formula & case & method & remark & result \\
\hline
β-Si3N4(0001) with 6.0 × 10^14 cm⁻² NH2 and 6.0 × 10^14 cm⁻² NH & etch step (*N)2(*NH)Si(NH2) + HF(g) + HF(g) → (*N)(*NH)SiF(NH2) + *NH + HF(g) (HF breaking the Si-N back bond (to *N), with a second HF as the proton's relay), 1.50 nm² cell & RPBE//r2SCAN+rVV10 & not checked against measurements; a proton is already shared or passed in the adsorbed state & total co-adsorption energy of the two molecules in the initial state, negative for binding -0.86 eV \\
silylated a-SiO2 (OSiMe3: 2.1 nm⁻², OH: 2.1 nm⁻²) & etch step (*O)3Si(OH) + HF(g) + HF(g) → (*O)2SiF(OH) + *OH + HF(g) (HF breaking the Si-O back bond, with a second HF as the proton's relay), at the Si that starts bonded to O at 1.60, O at 1.61, O at 1.62 and O at 1.65 Å, whose 1.60 Å bond breaks, 1.45 nm² cell & RPBE//r2SCAN+rVV10 & not checked against measurements; one patch of a glass that a learned potential made; one site of one small amorphous model & energy change on co-adsorbing the two unreacted molecules (negative means bound) -0.30 eV; E(separated products) − E(separated reactants) 1.12 eV; reaction energy ΔE at the most favourable site found (isolated reactants to isolated products) -0.64 eV; energy change on forming the adsorbed products from the separated reactants 0.99 eV \\
GaAs(100)-(2×2) terminated by As dimers each carrying one H & etch step *Ga + *AsH + HF(g) + H2O(g) → *Ga-F + *AsH-H + H2O(g) (HF splitting its H-F bond over Ga and AsH, with H2O as the proton's relay), 1.28 nm² cell & r2SCAN+rVV10 & not checked against measurements & total co-adsorption energy of the two molecules in the initial state, negative for binding -0.95 eV; E_rxn, isolated reactants to isolated products -0.25 eV; energy of the adsorbed product state with respect to the separated reactants -0.45 eV; E_des of the gaseous product 0.20 eV \\
hydroxylated monoclinic ZrO2(001), with 7.5 bridging OH per nm² & etch step *Zr + *OH + HF(g) + NH3(g) → *Zr-F + H2O(g) + NH3(g) (HF turning OH into H2O, with NH3 as the proton's relay), 1.07 nm² cell & r2SCAN+rVV10 & not checked against measurements & energy change on co-adsorbing the two unreacted molecules (negative means bound) -1.28 eV; E(separated products) − E(separated reactants) 0.30 eV \\
hydroxylated monoclinic HfO2(001), with 7.6 bridging OH per nm² & etch step *Hf + *OH + HF(g) + NH3(g) → *Hf-F + H2O(g) + NH3(g) (HF turning OH into H2O, with NH3 as the proton's relay), 1.06 nm² cell & ωB97M-V//r2SCAN+rVV10 & not checked against measurements & total co-adsorption energy of the two molecules in the initial state, negative for binding -1.10 eV; E_rxn, isolated reactants to isolated products 0.53 eV; ΔE_rxn (separated reactants → separated products, most favourable site found) -0.44 eV \\
hydroxylated MgO(111) slab bearing 13.1 bridging OH per nm² & etch step *Mg + *OH + HF(g) + H2O(g) → *Mg-F + H2O(g) + H2O(g) (HF turning OH into H2O, with H2O as the proton's relay), 0.91 nm² cell & rev-vdW-DF2//r2SCAN+rVV10 & not checked against measurements & energy change on co-adsorbing the two unreacted molecules (negative means bound) -1.21 eV; E(separated products) − E(separated reactants) -0.92 eV \\
dimer-reconstructed Si(100)-(2×1) surface with each dimer atom capped by one H & etch step (*Si)2(*SiH)SiH + H2O(g) + H2O(g) → (*Si)2SiH(OH) + *SiH2 + H2O(g) (H2O breaking the Si-Si dimer bond, with a second H2O as the proton's relay), 1.18 nm² cell & ωB97M-V//r2SCAN+rVV10 with a CCSD(T) cluster correction & not checked against measurements & total co-adsorption energy of the two molecules in the initial state, negative for binding -0.65 eV \\
Si2N2O (amorphous, surface groups per nm²: 1.7 NH2, 3.4 OH, 3.4 NH) & etch step (*NH)2(*O)Si(OH) + HF(g) + NH3(g) → (*NH)2(*O)SiF + H2O(g) + NH3(g) (HF replacing OH, with NH3 as the proton's relay), at the Si that starts bonded to O at 1.62, O at 1.66, N at 1.70 and N at 1.73 Å, whose 1.62 Å bond breaks, 1.18 nm² cell & HSE06-D3(BJ)//r2SCAN+rVV10 & not checked against measurements; a proton is already shared or passed in the adsorbed state; one patch of a glass that a learned potential made; one site of one small amorphous model; the surface is metastable, as it has a lower form & energy change on co-adsorbing the two unreacted molecules (negative means bound) -1.74 eV \\
(2×1) Si0.5Ge0.5(100) with one hydrogen atom chemisorbed on each atom of the surface dimers & etch step (*Ge)(*Si)(*SiH)GeF + HF(g) + H2O(g) → (*Ge)(*Si)GeF2 + *SiH2 + H2O(g) (HF breaking the Ge-Si dimer bond, with H2O as the proton's relay), at the Ge that starts bonded to F at 1.77, Si at 2.40, Si at 2.46 and Ge at 2.44 Å, whose 2.46 Å bond breaks, 1.22 nm² cell & rev-vdW-DF2//r2SCAN+rVV10 & not checked against measurements; one random arrangement of the alloy & energy change on co-adsorbing the two unreacted molecules (negative means bound) -0.94 eV; E(separated products) − E(separated reactants) -0.69 eV; energy change on forming the adsorbed products from the separated reactants -0.95 eV; desorption energy of the gas-phase product 0.26 eV \\
SH,H-co-terminated Ge(100)-(2×1), one SH and one H per dimer, with same-side placement of every SH in the row & etch step (*Ge)2(*GeH)Ge(SH) + HF(g) + H2O(g) → (*Ge)2GeF(SH) + *GeH2 + H2O(g) (HF breaking the Ge-Ge dimer bond, with H2O as the proton's relay), at a site where one Ge atom starts bonded to S at 2.26, Ge at 2.45, Ge at 2.46, Ge at 2.50 Å, 1.28 nm² cell & r2SCAN+rVV10 & not checked against measurements & total co-adsorption energy of the two molecules in the initial state, negative for binding -1.16 eV; E_rxn, isolated reactants to isolated products -0.39 eV; energy of the adsorbed product state with respect to the separated reactants -0.77 eV; E_des of the gaseous product 0.38 eV \\